First-principles data

With DFT-PBE, we obtain for Li4NCl [R-3m] (-3% biaxial strain in the (0001) plane, other dimensions held) (remark: doubtful) a hole mass (harmonic mean over directions) of 0.992 m_e.
Calculations on InGa5Al2N8 [I-4m2] (+1% biaxial strain in the (001) plane) with DFT-PBEsol yield a hole mass (harmonic mean over directions) of 0.412 m_e, an energy relative to the unstrained cell of 1.644 meV/atom and a mean in-plane stress, positive in tension of 2.323 GPa.
With DFT-PBEsol, we obtain for Hf1 O6 Sc2 Sr1 [No. 44] (ε_biax = +0.75% in the (001) plane) a hole mass (harmonic mean over directions) of 1.218 m_e, an energy relative to the unstrained cell of 0.937 meV/atom and a mean in-plane stress, positive in tension of 1.619 GPa.
With DFT-PBEsol, we obtain for Hg3 Mg1 Se4 [No. 6] (keeping the MgHg₃S₄ lattice) (remark: doubtful: the gap is so narrow that the bands may be inverted) a hole mass (harmonic mean over directions) of 0.146 m_e.
With DFT (LDA), we obtain for ZrSn2GeSi2N8 [Pm] (remark: doubtful) a hole mass (harmonic mean over directions) of 1.903 m_e.
Calculations on In3 N5 Y2 [No. 71] with WC (remark: doubtful: the gap is so narrow that the bands may be inverted) yield a hole mass (harmonic mean over directions) of 0.480 m_e.
Calculations on Al2 As1 P1 [No. 156] with DFT (LDA) yield a hole mass (harmonic mean over directions) of 0.333 m_e.
Calculations on Au1 Na1 Te4 [No. 13] with mBJ yield a hole mass (harmonic mean over directions) of 0.668 m_e.
Calculations on Cd3 Se1 Te2 [No. 44] (ε_biax = +1.5% in the (001) plane) with DFT-PBE yield a hole mass (harmonic mean over directions) of 0.113 m_e, an energy relative to the unstrained cell of 1.878 meV/atom and a mean in-plane stress, positive in tension of 0.578 GPa.
With DFT (LDA), we obtain for Ba1 O6 Sr1 Zr2 [No. 225] a hole mass (harmonic mean over directions) of 1.210 m_e.
Calculations on Al1 As8 B7 [No. 25] with r2SCAN+D3(BJ) yield a hole mass (harmonic mean over directions) of 0.378 m_e.
Calculations on Al1 Ga1 S3 [No. 31] with DFT-r2SCAN yield a hole mass (harmonic mean over directions) of 1.149 m_e.